Simulation summary

compound  space group  method  remark  result
La2NF  R-3m  the RPA on the bulk modulus (on r²SCAN's orbitals)  -  random phase approximation (RPA) bulk modulus B 90.8 GPa
CaGd2O4  Fd-3m  DFT (r2SCAN)  -  density ρ 6.03 g/cm3; E_hull (compound itself excluded from the hull) 78 meV atom⁻¹; atomisation energy per atom 6.57 eV per atom
Mn3Co4Ge6  Cmm2  DFT (r2SCAN)  -  density ρ 8.06 g/cm3; E_hull (compound itself excluded from the hull) 118 meV atom⁻¹; atomisation energy per atom 4.07 eV per atom; electronic density of states at the Fermi level N(EF) 0.28 per eV per atom
rubidium manganate  Pnma  the RPA on the spins' coupling (on r²SCAN+U's orbitals)  too small to rank the orders  energy of antiparallel relative to parallel spins in the random phase approximation -2 meV per magnetic atom